Calculated properties

KLiHI [P4mm], -1.5% isotropic strain within the (100) plane | PBE+D3(BJ) | strain energy per atom: 1.909 meV/atom | average in-plane normal stress (+ tensile, − compressive): -0.821 GPa
V6GaGe [Pm-3], +2% isotropic strain within the (001) plane | MACE-MPA-0 (machine-learned potential) | strain energy per atom: 5.617 meV/atom | average in-plane normal stress (+ tensile, − compressive): 3.793 GPa
ordered Ta0.5Nb0.5P [Cm], under biaxial strain of +1.6% in the (010) plane, other dimensions fixed | PBEsol | strain energy per atom: 10.98 meV/atom | average in-plane normal stress (+ tensile, − compressive): 6.989 GPa
TlSe [P6_3/mmc], +1% isotropic strain within the (0001) plane | PET-OMAD-S (machine-learned potential) | strain energy per atom: 1.254 meV/atom | average in-plane normal stress (+ tensile, − compressive): 0.598 GPa
CaCu2ZrS4 [Pc], +1.2% biaxial strain in the (100) plane | PBEsol | strain energy per atom: 2.282 meV/atom | average in-plane normal stress (+ tensile, − compressive): 1.842 GPa
Cu7Ni [Fm-3m], under biaxial strain of -2.4% in the (001) plane, other dimensions fixed | EAM (force field) | strain energy per atom: 13.20 meV/atom | average in-plane normal stress (+ tensile, − compressive): -7.882 GPa
ordered ZnSi0.5Ge0.5P2 [Pc], +1.2% isotropic strain within the (010) plane | PBEsol | strain energy per atom: 3.120 meV/atom | average in-plane normal stress (+ tensile, − compressive): 2.183 GPa
TiO2(B) [C2/m], -1.5% biaxial strain in the (001) plane | PET-OMat-S (machine-learned potential) | strain energy per atom: 5.884 meV/atom | average in-plane normal stress (+ tensile, − compressive): -5.150 GPa
NaCl-type GaN, uniaxial [111] strain of +1.6%, laterally clamped | LDA | strain energy per atom: 3.964 meV/atom | uniaxial tensile stress (negative in compression): 8.618 GPa
ordered Zr0.5Ti0.5O2 [Pmmm], uniaxially strained by +2% along [001] | rigid-ion Morse (force field) | strain energy per atom: 5.860 meV/atom | uniaxial tensile stress (negative in compression): 7.852 GPa
CuAu-I ordered In0.5Ga0.5As [P-4m2], uniaxially strained by +3% along [110] | PBE | strain energy per atom: 4.038 meV/atom | uniaxial tensile stress (negative in compression): 1.748 GPa
Mo5B2Si T2 phase, -1.2% isotropic strain within the (001) plane | MACE-MPA-0 (machine-learned potential) | strain energy per atom: 6.118 meV/atom | average in-plane normal stress (+ tensile, − compressive): -6.618 GPa
ScNbSi2 [Pmn2_1], under biaxial strain of +2.4% in the (010) plane, other dimensions fixed | PBEsol | strain energy per atom: 19.19 meV/atom | average in-plane normal stress (+ tensile, − compressive): 7.767 GPa
NiCu2 [I4/mmm], +1.6% isotropic strain within the (001) plane | MEAM (force field) | strain energy per atom: 2.788 meV/atom | average in-plane normal stress (+ tensile, − compressive): 2.333 GPa
ordered In0.5Ga0.5P [P3m1], uniaxially strained by +3% along [11-20] | PBEsol | strain energy per atom: 6.261 meV/atom | uniaxial tensile stress (negative in compression): 2.915 GPa
Ga2AlPAs2 [Imm2], uniaxial [001] strain of +2.4%, laterally clamped | GFN1-xTB (tight binding) | strain energy per atom: 3.604 meV/atom | uniaxial tensile stress (negative in compression): 2.107 GPa
Cu5Zn [P-3m1], under biaxial strain of +2.4% in the (11-20) plane, other dimensions fixed | PBEsol (remark: doubtful) | strain energy per atom: 12.59 meV/atom
CsRbSr2Cl6 [Amm2], +1% biaxial strain in the (001) plane | r²SCAN | strain energy per atom: 0.489 meV/atom | average in-plane normal stress (+ tensile, − compressive): 0.262 GPa
ordered W0.75Mo0.25S2, two-dimensional structure, uniaxial strain of -1% in the sheet plane, transverse to the shortest primitive vector | GFN1-xTB (tight binding) | strain energy per atom: 0.994 meV/atom | uniaxial stress as force per unit width (positive for tension): -1.079 N/m
Ga6AlN3As4 [R3m], under biaxial strain of +2% in the (0001) plane, other dimensions fixed | PBE+D3(BJ) | strain energy per atom: 8.388 meV/atom | average in-plane normal stress (+ tensile, − compressive): 3.551 GPa
Ru5CuAl6 [Cmmm], uniaxially strained by -3.6% along [001] | PET-OMAD-S (machine-learned potential) | strain energy per atom: 11.59 meV/atom | uniaxial tensile stress (negative in compression): -8.082 GPa
ordered Hf0.2Ti0.8N [Immm], applied [010]–[001] shear of +3.6% | GFN1-xTB (tight binding) | strain energy per atom: 3.788 meV/atom | τ: 3.588 GPa
ordered Al0.25In0.25Ga0.5As [P-4m2], uniaxially strained by -1.5% along [110] | MACE-MPA-0 (machine-learned potential) | strain energy per atom: 0.726 meV/atom | uniaxial tensile stress (negative in compression): -0.625 GPa
Fe3CoB4 [Pm], uniaxially strained by -3.6% along [010] | SevenNet-l3i5 (machine-learned potential) | strain energy per atom: 5.790 meV/atom | uniaxial tensile stress (negative in compression): -6.291 GPa